Relaxed structures from a DFT study of atomic I adsorbed on Si-terminated PtSi(011) (axes b < a < c) precovered with 15.8 Si per nm²

They can include metastable forms and reference structures, such as a clean host or a free molecule. Learned potentials proposed many of the starting structures, and made any amorphous part.

A slab (IPt48Si73), relaxed in rev-vdW-DF2 with the first 48 atoms held:
122
Lattice="13.2958 0 0 -5.9615 11.8844 0 0 0 27.5" pbc="T T F"
Si 6.135 1.099 6
Si 12.101 1.52 6
Si 1.321 4.07 6
Si 7.286 4.491 6
Si -3.494 7.041 6
Si 2.472 7.462 6
Si 4.988 10.012 6
Si -2.342 10.433 6
Pt 3.877 0.831 6.859
Pt 8.06 2.352 6.859
Pt -0.938 3.802 6.859
Pt 3.245 5.323 6.859
Pt 7.544 6.773 6.859
Pt -1.569 8.294 6.859
Pt 2.729 9.744 6.859
Pt 6.912 11.265 6.859
Pt 10.164 0.376 7.21
Pt 1.167 1.826 7.21
Pt 5.35 3.347 7.21
Pt 9.648 4.797 7.21
Pt 0.535 6.318 7.21
Pt 4.834 7.768 7.21
Pt -4.279 9.289 7.21
Pt 0.019 10.739 7.21
Si 7.906 0.108 8.069
Si 10.422 2.658 8.069
Si 3.091 3.079 8.069
Si 5.607 5.629 8.069
Si -1.723 6.051 8.069
Si 0.793 8.601 8.069
Si 6.758 9.022 8.069
Si -4.021 11.572 8.069
Si 4.608 0.151 9.099
Si 7.124 2.701 9.099
Si -0.206 3.122 9.099
Si 2.31 5.672 9.099
Si 8.275 6.093 9.099
Si -2.505 8.643 9.099
Si 3.461 9.065 9.099
Si 5.977 11.615 9.099
Pt 0.567 0.984 9.958
Pt 4.866 2.433 9.958
Pt 9.049 3.955 9.958
Pt 0.051 5.405 9.958
Pt 4.234 6.926 9.958
Pt 8.533 8.376 9.958
Pt -0.58 9.897 9.958
Pt 3.719 11.347 9.958
Pt 6.947 0.45 10.319
Pt 11.154 1.959 10.271
Pt 2.121 3.404 10.297
Pt 6.346 4.921 10.307
Pt -2.686 6.371 10.298
Pt 1.51 7.9 10.319
Pt -3.314 10.868 10.297
Pt 5.826 9.379 10.379
Si 2.904 1.282 11.079
Si 8.894 1.699 11.147
Si -1.909 4.248 11.114
Si 4.093 4.644 11.097
Si 6.577 7.224 11.12
Si -0.752 7.638 11.138
Si 1.756 10.207 11.106
Si 7.736 10.63 11.265
Si -0.359 1.242 12.229
Si 0.732 4.647 12.204
Si 3.288 7.201 12.209
Si 9.27 7.604 12.193
Si -1.528 10.221 12.203
Si 4.415 10.55 12.205
Si 5.611 1.756 12.259
Si 8.121 4.264 12.255
Pt 10.62 0.926 12.941
Pt -3.882 9.849 13.014
Pt 1.577 2.559 13.081
Pt 10.075 5.522 13.134
Pt 0.969 6.875 13.068
Pt 3.585 0.451 13.209
Pt 5.877 3.998 13.217
Pt 5.214 8.477 13.203
Pt 2.465 9.343 13.247
Pt 0.416 11.524 13.161
Pt -1.17 3.408 13.284
Pt 3.115 4.961 13.286
Pt 7.319 6.472 13.321
Pt 7.994 2.053 13.402
Pt -1.675 8.021 13.363
Pt 6.782 10.977 13.669
Si 3.905 2.746 14.086
Si 9.905 3.271 14.238
Si -0.963 5.742 14.184
Si 4.972 6.194 14.18
Si 7.599 8.722 14.227
Si 0.221 9.287 14.214
Si 2.727 11.666 14.158
Si 1.358 0.467 14.387
Si 11.225 0.26 15.358
Si 1.199 6.407 15.549
Si -3.332 9.347 15.481
Si -0.295 11.669 15.513
Si 1.082 2.721 15.617
Si 4.477 8.377 15.637
Si 12.006 2.462 15.678
Si 6.432 4.694 15.673
Si 10.134 5.482 15.708
Si -2.655 11.562 15.706
Si 2.813 4.759 15.834
Si 7.993 6.475 15.782
Si 2.13 8.621 15.759
Si 8.328 1.884 15.923
Si -1.42 8.147 15.983
Si 6.173 10.008 16.059
Si 3.859 2.653 16.453
Si 3.196 11.553 16.463
Si 4.704 6.189 16.602
Si 6.108 1.828 16.729
Si -0.947 5.935 16.699
Si 8.066 8.655 16.713
Si 0.261 9.695 16.733
Si 10.053 3.352 16.753
Si 2.149 1.158 17.172
I 6.213 1.099 19.131

A slab (IPt48Si73), relaxed in rev-vdW-DF2 with the first 48 atoms held:
122
Lattice="13.2958 0 0 -5.9615 11.8844 0 0 0 27.5" pbc="T T F"
Si 6.135 1.099 6
Si 12.101 1.52 6
Si 1.321 4.07 6
Si 7.286 4.491 6
Si -3.494 7.041 6
Si 2.472 7.462 6
Si 4.988 10.012 6
Si -2.342 10.433 6
Pt 3.877 0.831 6.859
Pt 8.06 2.352 6.859
Pt -0.938 3.802 6.859
Pt 3.245 5.323 6.859
Pt 7.544 6.773 6.859
Pt -1.569 8.294 6.859
Pt 2.729 9.744 6.859
Pt 6.912 11.265 6.859
Pt 10.164 0.376 7.21
Pt 1.167 1.826 7.21
Pt 5.35 3.347 7.21
Pt 9.648 4.797 7.21
Pt 0.535 6.318 7.21
Pt 4.834 7.768 7.21
Pt -4.279 9.289 7.21
Pt 0.019 10.739 7.21
Si 7.906 0.108 8.069
Si 10.422 2.658 8.069
Si 3.091 3.079 8.069
Si 5.607 5.629 8.069
Si -1.723 6.051 8.069
Si 0.793 8.601 8.069
Si 6.758 9.022 8.069
Si -4.021 11.572 8.069
Si 4.608 0.151 9.099
Si 7.124 2.701 9.099
Si -0.206 3.122 9.099
Si 2.31 5.672 9.099
Si 8.275 6.093 9.099
Si -2.505 8.643 9.099
Si 3.461 9.065 9.099
Si 5.977 11.615 9.099
Pt 0.567 0.984 9.958
Pt 4.866 2.433 9.958
Pt 9.049 3.955 9.958
Pt 0.051 5.405 9.958
Pt 4.234 6.926 9.958
Pt 8.533 8.376 9.958
Pt -0.58 9.897 9.958
Pt 3.719 11.347 9.958
Pt 6.968 0.46 10.323
Pt 11.156 1.956 10.282
Pt 2.126 3.418 10.31
Pt 6.349 4.932 10.263
Pt 1.506 7.906 10.298
Pt -3.306 10.87 10.262
Pt -2.671 6.381 10.354
Pt 5.828 9.382 10.386
Si 2.887 1.283 11.047
Si -1.907 4.245 11.123
Si 4.089 4.659 11.131
Si 6.584 7.222 11.118
Si 1.758 10.204 11.108
Si 8.897 1.711 11.199
Si -0.756 7.653 11.211
Si 7.743 10.626 11.275
Si 5.569 1.65 12.182
Si 0.72 4.604 12.194
Si 3.284 7.215 12.204
Si 9.259 7.533 12.215
Si -1.495 10.191 12.213
Si 4.414 10.537 12.213
Si -0.344 1.202 12.27
Si 8.156 4.256 12.277
Pt 10.605 0.909 12.947
Pt 5.759 3.903 12.944
Pt -3.874 9.803 12.927
Pt 0.927 6.853 12.973
Pt 3.589 0.402 13.145
Pt 1.582 2.549 13.13
Pt 0.486 11.509 13.106
Pt 5.237 8.481 13.204
Pt 2.466 9.322 13.248
Pt -1.173 3.381 13.289
Pt 3.091 5.009 13.348
Pt 10.088 5.554 13.316
Pt 7.25 6.332 13.301
Pt 7.958 2.105 13.493
Pt -1.631 8.09 13.532
Pt 6.826 10.926 13.71
Si 3.872 2.717 14.012
Si 7.619 8.605 14.133
Si -0.908 5.736 14.199
Si 4.97 6.216 14.206
Si 2.746 11.678 14.179
Si 9.941 3.236 14.319
Si 0.262 9.381 14.34
Si 1.447 0.386 14.415
Si 11.295 0.274 15.365
Si 1.435 6.29 15.402
Si -3.039 9.315 15.384
Si 6.542 3.023 15.493
Si 6.873 5.363 15.645
Si -2.333 11.523 15.574
Si 0.049 11.72 15.619
Si -1.106 2.436 15.663
Si 1.283 2.604 15.723
Si 4.622 8.379 15.692
Si 2.268 8.517 15.686
Si 10.329 5.483 15.83
Si 3.006 4.64 15.933
Si 6.266 10.069 16.122
Si 8.461 1.886 16.197
Si -1.214 8.078 16.174
Si 4.29 2.605 16.313
Si 8.249 8.758 16.424
Si 3.22 11.52 16.485
Si 4.837 6.196 16.645
Si -0.653 5.812 16.679
Si 10.292 3.321 16.805
Si 0.51 9.641 16.797
Si 8.486 6.497 16.917
Si 2.576 1.085 17.143
I 8.476 5.919 19.329

A slab (IPt48Si73), relaxed in rev-vdW-DF2 with the first 48 atoms held:
122
Lattice="13.2958 0 0 -5.9615 11.8844 0 0 0 27.5" pbc="T T F"
Si 6.135 1.099 6
Si 12.101 1.52 6
Si 1.321 4.07 6
Si 7.286 4.491 6
Si -3.494 7.041 6
Si 2.472 7.462 6
Si 4.988 10.012 6
Si -2.342 10.433 6
Pt 3.877 0.831 6.859
Pt 8.06 2.352 6.859
Pt -0.938 3.802 6.859
Pt 3.245 5.323 6.859
Pt 7.544 6.773 6.859
Pt -1.569 8.294 6.859
Pt 2.729 9.744 6.859
Pt 6.912 11.265 6.859
Pt 10.164 0.376 7.21
Pt 1.167 1.826 7.21
Pt 5.35 3.347 7.21
Pt 9.648 4.797 7.21
Pt 0.535 6.318 7.21
Pt 4.834 7.768 7.21
Pt -4.279 9.289 7.21
Pt 0.019 10.739 7.21
Si 7.906 0.108 8.069
Si 10.422 2.658 8.069
Si 3.091 3.079 8.069
Si 5.607 5.629 8.069
Si -1.723 6.051 8.069
Si 0.793 8.601 8.069
Si 6.758 9.022 8.069
Si -4.021 11.572 8.069
Si 4.608 0.151 9.099
Si 7.124 2.701 9.099
Si -0.206 3.122 9.099
Si 2.31 5.672 9.099
Si 8.275 6.093 9.099
Si -2.505 8.643 9.099
Si 3.461 9.065 9.099
Si 5.977 11.615 9.099
Pt 0.567 0.984 9.958
Pt 4.866 2.433 9.958
Pt 9.049 3.955 9.958
Pt 0.051 5.405 9.958
Pt 4.234 6.926 9.958
Pt 8.533 8.376 9.958
Pt -0.58 9.897 9.958
Pt 3.719 11.347 9.958
Pt 6.964 0.463 10.304
Pt 11.162 1.957 10.281
Pt 2.109 3.397 10.278
Pt 6.33 4.917 10.302
Pt -2.678 6.38 10.332
Pt 1.507 7.893 10.333
Pt -3.302 10.875 10.269
Pt 5.821 9.38 10.369
Si 2.903 1.286 11.093
Si -1.918 4.249 11.102
Si 4.064 4.639 11.079
Si 6.56 7.218 11.066
Si 1.769 10.2 11.095
Si 8.912 1.691 11.154
Si -0.746 7.633 11.192
Si 7.741 10.637 11.243
Si -0.332 1.266 12.235
Si 5.609 1.723 12.245
Si 0.707 4.678 12.25
Si 3.291 7.156 12.229
Si 9.273 7.606 12.162
Si -1.515 10.224 12.196
Si 4.447 10.518 12.197
Si 8.128 4.204 12.258
Pt 10.675 0.875 12.95
Pt -3.89 9.862 12.952
Pt 0.489 11.471 13.044
Pt 1.571 2.609 13.09
Pt 3.598 0.438 13.221
Pt 7.247 6.347 13.173
Pt 0.943 6.874 13.177
Pt 5.245 8.448 13.188
Pt 2.502 9.294 13.236
Pt -1.249 3.419 13.275
Pt 3.215 4.954 13.312
Pt 9.99 5.603 13.317
Pt -1.709 8.085 13.422
Pt 8.162 1.981 13.452
Pt 6.013 3.701 13.625
Pt 6.829 10.963 13.663
Si 7.592 8.65 14.101
Si 3.83 2.712 14.163
Si -1.033 5.744 14.189
Si 5.06 6.118 14.242
Si 0.272 9.28 14.212
Si 2.803 11.6 14.163
Si 1.373 0.486 14.402
Si 9.908 3.36 14.374
Si 11.317 0.179 15.349
Si -0.261 11.869 15.35
Si 8.805 6.188 15.439
Si -3.203 9.324 15.401
Si 12.086 2.383 15.624
Si 1.131 2.705 15.636
Si 1.475 6.474 15.62
Si 4.672 8.38 15.648
Si 6.772 4.977 15.744
Si -2.594 11.558 15.695
Si 6.192 2.45 15.812
Si 2.329 8.732 15.771
Si 3.123 4.875 15.915
Si 8.428 1.741 16.113
Si -1.257 8.295 16.084
Si 6.405 9.938 16.114
Si 8.242 8.343 16.44
Si -0.722 6.043 16.491
Si 3.301 11.405 16.477
Si 3.862 2.691 16.56
Si 4.97 6.252 16.702
Si 0.426 9.901 16.661
Si 10.215 3.143 16.815
Si 10.373 5.444 17.119
Si 2.187 1.118 17.203
I 9.671 6.262 19.365

A slab (IPt48Si73), relaxed in rev-vdW-DF2 with the first 48 atoms held:
122
Lattice="13.2958 0 0 -5.9615 11.8844 0 0 0 27.5" pbc="T T F"
Si 6.135 1.099 6
Si 12.101 1.52 6
Si 1.321 4.07 6
Si 7.286 4.491 6
Si -3.494 7.041 6
Si 2.472 7.462 6
Si 4.988 10.012 6
Si -2.342 10.433 6
Pt 3.877 0.831 6.859
Pt 8.06 2.352 6.859
Pt -0.938 3.802 6.859
Pt 3.245 5.323 6.859
Pt 7.544 6.773 6.859
Pt -1.569 8.294 6.859
Pt 2.729 9.744 6.859
Pt 6.912 11.265 6.859
Pt 10.164 0.376 7.21
Pt 1.167 1.826 7.21
Pt 5.35 3.347 7.21
Pt 9.648 4.797 7.21
Pt 0.535 6.318 7.21
Pt 4.834 7.768 7.21
Pt -4.279 9.289 7.21
Pt 0.019 10.739 7.21
Si 7.906 0.108 8.069
Si 10.422 2.658 8.069
Si 3.091 3.079 8.069
Si 5.607 5.629 8.069
Si -1.723 6.051 8.069
Si 0.793 8.601 8.069
Si 6.758 9.022 8.069
Si -4.021 11.572 8.069
Si 4.608 0.151 9.099
Si 7.124 2.701 9.099
Si -0.206 3.122 9.099
Si 2.31 5.672 9.099
Si 8.275 6.093 9.099
Si -2.505 8.643 9.099
Si 3.461 9.065 9.099
Si 5.977 11.615 9.099
Pt 0.567 0.984 9.958
Pt 4.866 2.433 9.958
Pt 9.049 3.955 9.958
Pt 0.051 5.405 9.958
Pt 4.234 6.926 9.958
Pt 8.533 8.376 9.958
Pt -0.58 9.897 9.958
Pt 3.719 11.347 9.958
Pt 6.948 0.448 10.29
Pt 11.164 1.954 10.277
Pt 2.114 3.409 10.293
Pt 6.344 4.913 10.338
Pt -2.68 6.38 10.304
Pt 1.513 7.904 10.309
Pt -3.313 10.866 10.283
Pt 5.824 9.359 10.384
Si 2.893 1.286 11.056
Si 8.902 1.696 11.101
Si -1.909 4.25 11.109
Si 4.081 4.659 11.083
Si 1.754 10.204 11.102
Si 6.58 7.211 11.183
Si -0.749 7.644 11.164
Si 7.729 10.624 11.249
Si -0.37 1.236 12.237
Si 5.584 1.755 12.236
Si 0.728 4.642 12.206
Si 3.313 7.183 12.245
Si 9.266 7.603 12.198
Si -1.534 10.22 12.194
Si 4.415 10.518 12.214
Si 8.106 4.307 12.258
Pt 10.606 0.909 12.947
Pt 0.954 6.873 13.021
Pt -3.893 9.86 12.982
Pt 1.55 2.552 13.087
Pt 10.093 5.533 13.13
Pt 0.43 11.521 13.056
Pt 3.58 0.454 13.174
Pt 5.199 8.443 13.245
Pt 2.437 9.336 13.245
Pt 8.008 2.042 13.308
Pt -1.183 3.408 13.281
Pt 3.127 4.946 13.27
Pt 5.924 3.925 13.354
Pt 7.348 6.478 13.427
Pt -1.673 8.058 13.401
Pt 6.755 10.97 13.632
Si 3.848 2.73 14.083
Si 2.695 11.668 14.141
Si 9.895 3.258 14.217
Si -0.957 5.757 14.181
Si 7.616 8.75 14.248
Si 5.055 6.088 14.255
Si 0.178 9.392 14.265
Si 1.379 0.421 14.38
Si 11.179 0.283 15.383
Si 1.212 6.389 15.495
Si -3.291 9.402 15.458
Si -0.123 11.788 15.519
Si -2.51 11.586 15.632
Si 12.012 2.472 15.673
Si 1.097 2.658 15.659
Si 6.254 3.201 15.738
Si 10.135 5.516 15.698
Si 4.441 8.453 15.652
Si 2.091 8.607 15.731
Si 2.735 4.656 15.804
Si 8.025 6.577 15.833
Si 8.233 1.929 15.936
Si -1.417 8.132 16.004
Si 6.177 10.043 16.026
Si 4.007 2.675 16.438
Si 3.068 11.612 16.474
Si 4.46 6.27 16.576
Si 10.035 3.369 16.707
Si -0.919 5.903 16.684
Si 8.12 8.775 16.735
Si 0.254 9.72 16.718
Si 6.514 5.216 16.951
Si 2.313 1.132 17.16
I 7.149 4.762 19.318

A slab (IPt48Si73), relaxed in rev-vdW-DF2 with the first 48 atoms held:
122
Lattice="13.2958 0 0 -5.9615 11.8844 0 0 0 27.5" pbc="T T F"
Si 6.135 1.099 6
Si 12.101 1.52 6
Si 1.321 4.07 6
Si 7.286 4.491 6
Si -3.494 7.041 6
Si 2.472 7.462 6
Si 4.988 10.012 6
Si -2.342 10.433 6
Pt 3.877 0.831 6.859
Pt 8.06 2.352 6.859
Pt -0.938 3.802 6.859
Pt 3.245 5.323 6.859
Pt 7.544 6.773 6.859
Pt -1.569 8.294 6.859
Pt 2.729 9.744 6.859
Pt 6.912 11.265 6.859
Pt 10.164 0.376 7.21
Pt 1.167 1.826 7.21
Pt 5.35 3.347 7.21
Pt 9.648 4.797 7.21
Pt 0.535 6.318 7.21
Pt 4.834 7.768 7.21
Pt -4.279 9.289 7.21
Pt 0.019 10.739 7.21
Si 7.906 0.108 8.069
Si 10.422 2.658 8.069
Si 3.091 3.079 8.069
Si 5.607 5.629 8.069
Si -1.723 6.051 8.069
Si 0.793 8.601 8.069
Si 6.758 9.022 8.069
Si -4.021 11.572 8.069
Si 4.608 0.151 9.099
Si 7.124 2.701 9.099
Si -0.206 3.122 9.099
Si 2.31 5.672 9.099
Si 8.275 6.093 9.099
Si -2.505 8.643 9.099
Si 3.461 9.065 9.099
Si 5.977 11.615 9.099
Pt 0.567 0.984 9.958
Pt 4.866 2.433 9.958
Pt 9.049 3.955 9.958
Pt 0.051 5.405 9.958
Pt 4.234 6.926 9.958
Pt 8.533 8.376 9.958
Pt -0.58 9.897 9.958
Pt 3.719 11.347 9.958
Pt 6.954 0.442 10.273
Pt 11.142 1.963 10.337
Pt 2.115 3.395 10.269
Pt 6.353 4.921 10.299
Pt -2.693 6.359 10.285
Pt 1.514 7.917 10.34
Pt 5.813 9.355 10.291
Pt -3.3 10.869 10.316
Si 4.08 4.643 11.038
Si 8.881 1.699 11.133
Si 6.59 7.205 11.141
Si -0.754 7.642 11.096
Si 7.737 10.618 11.148
Si 2.903 1.282 11.157
Si -1.91 4.252 11.174
Si 1.781 10.208 11.19
Si -0.438 1.278 12.196
Si 0.736 4.719 12.212
Si 3.23 7.209 12.179
Si 9.271 7.624 12.204
Si -1.551 10.26 12.192
Si 4.403 10.605 12.229
Si 5.582 1.8 12.267
Si 8.031 4.291 12.266
Pt 1.513 2.535 13.021
Pt 5.227 8.393 12.979
Pt 0.426 11.505 13.002
Pt 10.627 0.962 13.141
Pt 10.064 5.518 13.117
Pt -3.842 9.891 13.071
Pt 3.104 4.945 13.208
Pt 0.989 6.965 13.154
Pt -1.688 8.029 13.283
Pt 3.593 0.505 13.38
Pt 8.003 2.044 13.361
Pt -1.141 3.493 13.418
Pt 7.328 6.428 13.386
Pt 6.729 10.912 13.376
Pt 2.557 9.391 13.456
Pt 5.891 3.833 13.67
Si 4.935 6.183 14.137
Si -0.976 5.845 14.227
Si 7.571 8.749 14.175
Si 0.205 9.326 14.193
Si 1.252 0.383 14.257
Si 3.72 2.813 14.277
Si 9.87 3.298 14.263
Si 2.673 11.721 14.289
Si 5.535 0.161 15.249
Si 4.216 8.583 15.336
Si 0.735 3.151 15.351
Si 10.948 0.345 15.627
Si -3.607 9.558 15.598
Si 2.609 4.961 15.704
Si 10.067 5.667 15.657
Si 1.033 6.683 15.687
Si 5.993 10.103 15.723
Si 5.942 2.585 15.827
Si -1.632 8.362 15.843
Si -2.717 11.67 15.81
Si 11.813 2.512 15.879
Si 7.968 6.753 15.857
Si 8.215 2.047 16.041
Si 6.296 5.132 15.981
Si 1.942 8.899 16.065
Si 4.385 6.497 16.522
Si 1.906 1.491 16.636
Si -0.073 10.067 16.591
Si 3.697 3.042 16.731
Si 2.886 11.736 16.667
Si 9.886 3.585 16.785
Si -1.105 6.234 16.774
Si 7.776 8.927 16.838
I 0.654 0.678 18.63
